According to r2SCAN+rVV10, P42/mnm RuO2(101) on I4/mcm TiSb2(101), fit 2 has an interface separation energy of 2.39 J m-2, a closest atomic contact across the interface of 1.76 Å and a contact potential of 1.12 eV. At the r2SCAN+rVV10 level, a lithium fluoride (100) (Fm-3m)/lanthanum aluminate (110) (Pm-3m) junction shows an interface separation energy of 0.551 J m-2, a closest atomic contact across the interface of 1.90 Å and an interfacial dipole of -0.801 eV. At the r2SCAN+rVV10 level, the interface between titanium(0001) and magnesium fluoride (101) (remark: this method failed a lab check: a work of adhesion's change between two substrates) shows a work of interfacial separation per unit area of 1.15 J m-2, a W_adh (upper limit 2 × metal surface energy) of 1.15 J m-2 and an equilibrium contact angle of 121 deg. According to r2SCAN+rVV10, a barium hydride chloride (001) (P4/nmm)/lanthanum oxyfluoride (001) (P4/nmm) junction has an interface separation energy of 0.889 J m-2, a closest atomic contact across the interface of 2.55 Å and an interfacial dipole of -0.744 eV. According to r2SCAN+rVV10, P213 RhSi(111) on Fm-3m HgF2(111) (remark: this method failed a lab check: work of separation) has an interface separation energy of 1.95 J m-2. At the r2SCAN+rVV10 level, a molybdenum(111) (Im-3m)/cobalt disilicide (111) (Fm-3m) junction shows an interface separation energy of 3.97 J m-2, a closest atomic contact across the interface of 2.33 Å and a contact potential of -1.22 eV. At the r2SCAN+rVV10 level, a lithium chloride (100) (Fm-3m)/indium germanate (010) (C2/m) junction shows an interface separation energy of 1.04 J m-2, a closest atomic contact across the interface of 1.88 Å and an interfacial dipole of 0.245 eV. According to r2SCAN+rVV10, a calcium iodide (0001) (P-3m1)/strontium nitride iodide (10-14) (R-3m) junction has an interface separation energy of 0.223 J m-2, a closest atomic contact across the interface of 3.56 Å and an interfacial dipole of -0.265 eV. According to r2SCAN+rVV10, I-42d ZnSnAs2(110) on Pm-3m CsBr(110) has an interface separation energy of 0.333 J m-2, a closest atomic contact across the interface of 2.92 Å and an interfacial dipole of 2.02 eV. At the r2SCAN+rVV10 level, Fm-3m NaBr(110) on F-43m LiZnN(110) shows an interface separation energy of 0.626 J m-2, a closest atomic contact across the interface of 2.40 Å and an interfacial dipole of -0.134 eV. At the r2SCAN+rVV10 level, a strontium oxide (100) (Fm-3m)/cesium oxide (0001) (R-3m) junction shows an interface separation energy of 0.246 J m-2, a closest atomic contact across the interface of 3.45 Å and an interfacial dipole of 0.0242 eV. At the r2SCAN+rVV10 level, a lithium chloride (100) (Fm-3m)/indium monoselenide (0001) (P63/mmc) junction shows an interface separation energy of 0.231 J m-2, a closest atomic contact across the interface of 3.22 Å and an interfacial dipole of -0.0729 eV. At the r2SCAN+rVV10 level, Pm-3n Nb3Ge(111) on P4/mmm PdHg(110) shows an interface separation energy of 2.85 J m-2, a closest atomic contact across the interface of 2.55 Å and a contact potential of -0.856 eV. According to r2SCAN+rVV10, a gallium oxide (01-12) (R-3c)/magnesium silicon nitride (010) (Pna21) junction has an interface separation energy of 3.45 J m-2, a closest atomic contact across the interface of 1.68 Å and an interfacial dipole of 0.736 eV. According to r2SCAN+rVV10, P6/mmm NbAu2(11-20) on F-43m CuI(100), fit 2 (remark: this method failed a lab check: work of separation) has an interface separation energy of 1.24 J m-2. At the r2SCAN+rVV10 level, a Ga4GeO8(001) (C2/m)/TaRuSb(110) (F-43m) junction shows an interface separation energy of 2.60 J m-2, a closest atomic contact across the interface of 1.90 Å and an interfacial dipole of 1.19 eV.